Simulation summary

- pristine α-Al2O3(0001), surface Al atom (bonded to 3 O, and to S of the adsorbate; 0.6 Å above the adsorbate-free surface's top heavy atom) beside reacted H2S (split into SH (on Al) and H (on O)), coverage 0.73 × 10¹⁴ cm⁻²: r2SCAN on r2SCAN+rVV10 geometries (remark: other products may be lower) Bader charge of Al (ground state) 2.44 e, Bader charge of Al (with the core hole, counting its charge) 2.76 e